Simulation summary

HSE06 ΔSCF gives a Ge atom (bonded to 2 Si at 2.41 to 2.53 Å and 1 Ge at 2.45 Å; 2.1 Å from the defect's centre; 6.3 Å into the Si0.5Ge0.5 from the interface) at a Ge vacancy (charge 0; 7.8 Å into the Si0.5Ge0.5 from the interface) in a stack of Si0.5Ge0.5 grown pseudomorphically on Si(001) (remark: atoms' shifts narrowly missed their lab check; one small model of the interface) a ΔBE (Ge 2p, same atom, with defect minus without) of -0.11 eV.